First-principles data

Compound & Space group & System & Theory & Result \\
\hline
CsBeBr3 & C2/m & neutral Be vacancy, 40-atom cell & r2SCAN & average outward movement of the atoms coordinating the defect site -0.087 Å; maximum displacement of a host atom from its unrelaxed position 0.678 Å \\
CoFe3Pt4 & P4/mmm, #123 & (110) slab, 5.7 Å thick & PBEsol & surface formation energy 2.6 J m-2 \\
Hf3Zr3GaBi2 & P-62m & - & r2SCAN & density of states N(E) averaged over approximately E_F ± 0.2 eV 0.347 states/eV per atom \\
Zn2HgIn3P3S3 & Cm & - & WC & reciprocal of the direction-averaged inverse hole effective mass 0.187 m_0 \\
Co3PdNi6 & P21/m & (010) surface, 7.0 Å film & r2SCAN & surface formation energy 2.4 J m-2 \\
ZrSnS4 & Pmc21 & sheet, 2 layers & HSE06+D3 & calculated bandgap energy 1.2 eV \\
As2CuYb & P4/nmm, #129 & (100) slab, 9.7 Å thick & BLYP & density of states N(E) averaged over approximately E_F ± 0.2 eV 0.322 states/eV per atom \\
MgY2ScC & P4/mmm & neutral Mg-on-Sc antisite, 40-atom cell & HISS & density of states N(E) averaged over approximately E_F ± 0.4 eV 0.591 states/eV per atom \\